Computed values

The reaction O-H* + Mo(NtBu)2(NMe2)2 → O-Mo(NtBu)2(NMe2)* + HNMe2 (Mo(NtBu)2(NMe2)2 = bis(tert-butylimido)bis(dimethylamido)molybdenum) at a full inhibitor layer of bis(dimethylamino)dimethylsilane (bound by SiMe2(NMe2)2 + H* → SiC4H12N* + C2H7N; 1.8 per nm²), less one molecule per cell, on amorphous Al2O3 surface bearing 7.2 OH groups per nm² (10 Pa gas pressure, 1.11 nm² cell) was studied in transition-state theory on ωB97M-V//r2SCAN+rVV10 (remark: not checked against measurements; from a constrained structure, not a true saddle; one patch of a glass that a learned potential made; the slab has a lower form; the top may be a constrained point on the way into the layer; with estimated vibrations), where its lg(k_rev/s⁻¹), T = 250 °C equals 5.7 and its log10 of the reaction probability per impingement at T = 250 °C equals -2.0.
Within transition-state theory on optB88-vdW//r2SCAN+rVV10, the reaction [C2H3O2]* + Hf(MeCp)2Me2 → Me* + [C2H3O2]Hf(MeCp)2Me* (Hf(MeCp)2Me2 = dimethylbis(methylcyclopentadienyl)hafnium) at a full inhibitor layer of acetic acid (bound by AcOH + OH* → C2H3O2* + H2O; 6.7 per nm²) on amorphous HfO2 surface bearing 6.7 OH groups per nm² (10 Pa gas pressure, 1.19 nm² cell) (remark: not checked against measurements; from a constrained structure, not a true saddle; one patch of a glass that a learned potential made; other bonds change too; with estimated vibrations) is found to have a lg(k_rev/s⁻¹), T = 250 °C of 9.2.
Within transition-state theory on rev-vdW-DF2//r2SCAN+rVV10, the reaction Mo(NMe2)4 → C8H23MoN4* + H* (by C-H scission; Mo(NMe2)4 = tetrakis(dimethylamido)molybdenum) on clean tungsten (110) surface (10 Pa gas pressure, 1.13 nm² cell) (remark: this method missed its lab check on sticking probabilities; a lower, reacted state exists; other bonds change too; with estimated vibrations) is found to have a lg(k_rev/s⁻¹), T = 250 °C of -3.3 and a log10 of the reaction probability per impingement at T = 250 °C of 0.0.
Within transition-state theory on optB88-vdW//r2SCAN+rVV10, the reaction MoO2Cl2 → MoO2Cl* + Cl* at a full inhibitor layer of butylphosphonic acid (bound by BuPO3H2 → PC4H10O3* + ½ H2; 5.7 per nm²) on clean ruthenium (0001) surface (10 Pa gas pressure, 1.57 nm² cell) (remark: not checked against measurements; an inhibitor lifts off the surface, over an unknown barrier; includes a rearrangement of the surface; the inhibitors move aside, over an unknown barrier; the reference layer relaxed to a lower form; the top may be a constrained point on the way into the layer; with estimated vibrations) is found to have a lg(k_rev/s⁻¹), T = 400 °C of 11.8.
The reaction N-H* + HfI4 → N-HfI3* + HI at a full inhibitor layer of butanal (bound by butanal → C4H8O*; 0.9 per nm²) on a-Si3N4 surface bearing 4.3 NH2 groups and 4.3 NH groups per nm² (10 Pa gas pressure, 1.16 nm² cell) was studied in transition-state theory on optB88-vdW//r2SCAN+rVV10 (remark: not checked against measurements; its edge-sharing tetrahedra may be unusually reactive; one patch of a glass that a learned potential made; other bonds change too; the slab has a lower form; with estimated vibrations), where its lg(k_rev/s⁻¹), T = 250 °C equals 7.5, its Arrhenius activation energy for product desorption into the gas phase at 250 °C equals 0.76 eV and its log10(k_des/s⁻¹) of the gaseous product at 250 °C equals 8.5.
The reaction SiH4 → SiH3* + H* on clean copper (111) surface (10 Pa gas pressure, 0.88 nm² cell) was studied in transition-state theory on r2SCAN+rVV10 (remark: this method missed its lab check on sticking probabilities; the saddle may be that of another motion), where its lg(k_rev/s⁻¹), T = 250 °C equals 8.0 and its log10 of the reaction probability per impingement at T = 250 °C equals 0.0.
Within transition-state theory on optB88-vdW//r2SCAN+rVV10, the reaction [C2H2N3]* + Ru(EtCp)2 → EtCp* + [C2H2N3]Ru(EtCp) (Ru(EtCp)2 = bis(ethylcyclopentadienyl)ruthenium) at a full inhibitor layer of 1,2,4-triazole (bound by triazole + OH* → C2H2N3* + H2O; 3.4 per nm²) on amorphous SiO2 surface bearing 4.1 OH groups per nm² (10 Pa gas pressure, 1.45 nm² cell) (remark: not checked against measurements; a higher saddle may lie on the way; from a constrained structure, not a true saddle; one patch of a glass that a learned potential made; the by-product is still bonded; the slab has a lower form; with estimated vibrations) is found to have a lg(k_rev/s⁻¹), T = 250 °C of 0.9.
Within transition-state theory on optB88-vdW//r2SCAN+rVV10, the reaction MoO2Cl2 → MoO2Cl* + Cl* on clean platinum (111) surface (10 Pa gas pressure, 1.07 nm² cell) (remark: r2SCAN+rVV10 missed its lab check on sticking probabilities; a higher saddle may lie on the way; a lower path may exist; its electronic state is in doubt) is found to have a lg(k_rev/s⁻¹), T = 250 °C of 10.8.
Within transition-state theory on optB88-vdW//r2SCAN+rVV10, the reaction Ru(EtCp)2 → C14H17Ru* + H* (by C-H scission, on the surface's metal atoms; Ru(EtCp)2 = bis(ethylcyclopentadienyl)ruthenium) at a full inhibitor layer of butylamine (bound by BuNH2 → C4H10N* + ½ H2; 5.6 per nm²) on bare TiN(100) (1.78 nm² cell, gas at 10 Pa) (remark: not checked against measurements; a higher saddle may lie on the way; from a constrained structure, not a true saddle; other bonds change too; with estimated vibrations) is found to have a lg(k_rev/s⁻¹), T = 250 °C of 9.1 and a log10 of the reaction probability per impingement at T = 250 °C of -26.5.
Within transition-state theory on optB88-vdW//r2SCAN+rVV10, the reaction [C4H9S]* + MoOF4 → F* + [C4H9S]MoOF3* at a full inhibitor layer of butanethiol (bound by BuSH → C4H9S* + ½ H2; 5.9 per nm²), less one molecule per cell, on clean molybdenum (110) surface (10 Pa gas pressure, 1.54 nm² cell) (remark: not checked against measurements; a structure isn't fully relaxed; from a constrained structure, not a true saddle; its electronic state is in doubt; the top may be a constrained point on the way into the layer; with estimated vibrations) is found to have a lg(k_rev/s⁻¹), T = 400 °C of 0.7 and a log10 of the reaction probability per impingement at T = 400 °C of 0.0.